| formula | space group | case | observed | functional | remark | result |
|---|---|---|---|---|---|---|
| In<sub>3</sub>Pd<sub>2</sub> | P-3m1 | uniaxial [0001] strain of -2.4% | unstrained In3Pd2 (D5_13, P-3m1): a = 4.52, c = 5.49 Å | r²SCAN | doubtful: the k-mesh, or the interpolation on it, may be too coarse | lattice parameter a 4.590 Å; unit cell dimension c 5.440 Å; shortest bond length from In to its first coordination sphere 2.702 Å |
| YScPdCu | Amm2 | - | - | GGA-PBEsol | - | bulk modulus B<sub>0</sub> 89 GPa |
| AsAuTe<sub>4</sub> | C2/m | - | - | r²SCAN | - | softest optical mode frequency at q = 0 (negative if unstable) 12.55 cm-1 |
| Cu3AsTe2Se2 | C2 | +1% uniaxial strain along [001] | - | HSE | - | E<sub>strained</sub> − E<sub>unstrained</sub> 0.333 meV/atom; stress along the uniaxial loading direction (positive for tension) 0.429 GPa |
| C<sub>2</sub>PbSi<sub>5</sub> | Cm | - | - | GGA-PBEsol | - | softest optical mode frequency at q = 0 (negative if unstable) 51.05 cm-1 |
| As<sub>3</sub>BiCd<sub>2</sub>Ge<sub>2</sub> | C2 | - | - | PET-MAD-S 1.6 (machine-learned potential) | - | Hill-averaged shear modulus G<sub>H</sub> 24.30 GPa; Hill Young's modulus E<sub>H</sub> 63.42 GPa; VRH Poisson's ratio 0.305; v<sub>L</sub> (polycrystal) 3.763 km/s; transverse elastic wave velocity in the polycrystal 1.994 km/s; elastic Debye temperature θ<sub>D</sub> 220.3 K |
| Si<sub>2</sub>Te | Cmcm | at 8 gigapascals | - | DFT-LDA | - | V/N 21.7 A^3/atom |
| Ba2ScBiO6 | R-3 | +2% biaxial strain in the (0001) plane | - | WC | - | calculated lowest direct band-gap energy E<sub>dir</sub> 1.794 eV |
| BiMo<sub>3</sub> | Pm-3n | - | - | GGA-PBEsol | - | heat of formation 0.47 eV/atom |
| epsilon-tricobalt nitride | - | - | - | WC | - | net magnetization 0.66 μB/atom |
| AuSr<sub>2</sub> | Fm-3m | at the lattice parameters of Ba<sub>2</sub>Au | - | GGA-PBEsol | - | N(E) within ~0.2 eV of E<sub>F</sub> 1.015 states/eV per atom; Fermi-surface average of v<sub>F</sub> 3.637 10⁵ m/s; free-carrier plasma energy averaged over all directions 3.289 eV; product of resistivity and electron mean free path, averaged over directions 20.99 10⁻¹⁶ Ω m² |
| InAl2NAs2 | P3m1 | -1% biaxial strain in the (0001) plane | - | GGA-PBEsol | - | calculated bandgap energy 0.00 eV |
| AsGaInSb | R3m | - | - | WC | - | calculated bandgap energy 0.00 eV |
| BiSbSeTe<sub>2</sub> | P2/m | - | - | DFT-LDA | - | V/N 30.1 A^3/atom |
| BiKLiRb | P2<sub>1</sub>/m | - | - | HISS | - | V/N 39.4 A^3/atom |
| Bi<sub>3</sub>In<sub>5</sub>P<sub>2</sub> | I-4m2 | - | - | MGGAC | - | N(E) within ~0.2 eV of E<sub>F</sub> 0.036 states/eV per atom |